Calculated properties

At the r2SCAN+rVV10//rev-vdW-DF2 level, the decomposition of surface-bound CH2CC to surface-bound CHCC and hydrogen adatom on Mo(111) (remark: the same calculation in rev-vdW-DF2 missed its lab check) shows a forward barrier E_a,fwd, referenced to the adsorbed reactant of 0.71 eV. At the r2SCAN on r2SCAN+rVV10 geometries level, a Mo atom (in Cl4Mo; bonded to 4 Cl, and to 2 W of the surface) of the adsorbed product of the step MoCl5 → MoCl4* + Cl* on pristine tungsten (110) substrate (surface coverage 0.88 nm⁻²) (remark: the product may have lower forms) shows a Bader effective charge of molybdenum in the ground state of 0.80 e, a final-state partial charge on Mo from Bader analysis, including the charge of the core hole of 0.47 e and a change in adsorbate Bader electron population from the ground state to the core-hole state (overestimates electron transfer) of 1.19.